DFT results

1. BaSrSnGe [Amm2, #38]: r2SCAN magnitude of CQ(Sr) 21.3 MHz, frequency of the uppermost Sr NQR line 3.26 MHz, principal component of the electric field gradient at the tin site -18.6 ×10²¹ V/m², EFG asymmetry parameter η at the Sn site 0.76, principal component of the electric field gradient at the germanium site -12.6 ×10²¹ V/m², EFG asymmetry parameter η at the Ge site 0.44
2. Na2YInBr6 [R3, #146]: r2SCAN + SOC electronic band gap at the r2SCAN+SOC level 3.43 eV
3. RbCe2Br6 [C2/c, #15]: r2SCAN+U shifted to the HSE06 gap refractive index along the b axis at 589 nm 1.74, 589 nm refractive index for polarization 50° off the c-axis 1.76, refractive index for 589 nm light polarised at an angle of 24° to the a-axis 1.81
4. Pt2Cu5 [C2/m]: r2SCAN E_f -0.13 eV/atom
5. Sc6Mg2CS [Fm-3m]: r2SCAN unscreened Drude plasma frequency ħω_p 1.53 eV, lowest volume plasmon energy Ep 12.99 eV, total solar absorptance of an opaque surface 53 %, T_vis of a 10 nm film 28 %, average interband contribution to Im(ε) in the 800–2500 nm range 20
6. RbNaTcF6 [P-31c, #163]: r2SCAN shifted to the HSE06 gap RI (long-wavelength limit) 1.43, ion-clamped dielectric constant 2.06, refractive index at a wavelength of 589 nm 1.44, static electronic birefringence 0.008, birefringence value (Δn) at λ = 589 nm 0.008, Abbe's number 60
7. Na3Pb2PaTe6 [C2/m]: r2SCAN+rVV10 shifted to the HSE06 gap RI (long-wavelength limit) 2.91, ion-clamped dielectric constant 8.46, refractive index at a wavelength of 589 nm 3.55, static electronic birefringence 0.307, birefringence value (Δn) at λ = 589 nm 0.678, energy at which direct absorption first reaches 1 per micrometre 2.13 eV
8. Fr3(SO4)2 [C2/m]: r2SCAN mh* at 16° from [10−1] 7.5 m_e, hole effective mass along [101] 19 m_e
9. Zn2Fe(PO4)2 [P-1]: r2SCAN+U bulk modulus B 120 GPa
10. BaZnO2 [P3121]: HSE06 theoretical electronic band gap 3.94 eV
11. Cs3NdAs2O6 [P-3m1, #164]: r2SCAN shifted to the HSE06 gap RI (long-wavelength limit) 1.83, ion-clamped dielectric constant 3.35, refractive index at a wavelength of 589 nm 1.87, static electronic birefringence 0.070, birefringence value (Δn) at λ = 589 nm 0.077, Abbe's number 29
12. CaCuAu11 [C2/m]: r2SCAN average Bader charge of Ca 1.54 e, average Bader charge of Cu 0.38 e, average Bader charge of Au -0.17 e